Computed values

Calculations on Li on Al's site next to a vacancy of N in wurtzite AlN in P63mc (charge 0, spin 1/2, about Cs symmetry, nucleus: Al with 4 N at 1.88 to 1.91 Å, 3.0 Å from the atom with the most spin, mean of 2 alike) with PBEsol on HSE06 geometries (remark: the isotropic part lacks core polarization) yield a ²⁷Al isotropic hyperfine coupling constant of 7.75 MHz and a ²⁷Al anisotropic hyperfine constant b (A∥ = a + 2b) of 0.49 MHz.

Calculations on a hafnium–lanthanum defect pair (Hf_Al–La_Al) in corundum (alumina) (charge 0, spin 1/2, about C3 symmetry, nucleus: Al with 6 O at 1.82 to 1.99 Å, 2.89 Å from the atom with the most spin, mean of 3 alike) with PBEsol on HSE06 geometries (remark: the isotropic part lacks core polarization) yield a ²⁷Al isotropic hyperfine coupling constant of 7.06 MHz and a ²⁷Al anisotropic hyperfine constant b (A∥ = a + 2b) of 0.41 MHz.